Simulation summary

crystal, symmetry, functional, result
NbB2, Cmmm, PBEsol, "near-Fermi-level density of states (DOS, window half-width ≈ 0.4 eV) 0.324 states/eV per atom; directionally averaged bare plasma frequency 8.503 eV; ⟨ρλ⟩ (orientational average) 6.080 10⁻¹⁶ Ω m²"
CdZn3S2Se2, P3m1, Stillinger-Weber (force field), bulk modulus 74 GPa